compound; symmetry; case; method; result; lab value
VGaHg4O8; F222; -; PBE+D3(BJ); longest O–neighbour distance in the first coordination sphere 2.076 angstrom; -
bcc Fe; Im-3m; started as bcc; GGA-PBE; "electronic DOS in a window of about ±0.2 eV centered on the Fermi energy 0.970 states/eV per atom; mean magnitude of the group velocity on the Fermi surface 3.974 10⁵ m/s; spin polarization ratio near the Fermi energy 46.40 %; G_Hill 84.31 GPa; E_VRH 220.3 GPa; c11 278.8 GPa"; shear modulus = 81 GPa (298 K), Young's modulus = 206 GPa (ferrite), C11 = 230 GPa (single crystal, 300 K)
BiSnInAg9; P3m1; -; PET-MAD-S 1.6 (machine-learned potential); min. optical phonon freq. at Γ (imag. as negative) 46.24 cm⁻¹; -
Ag3Cu3Sn2; Pm; +0.75% biaxial strain in the (001) plane; GGA-PBEsol; computed band gap Eg 0.00 eV; -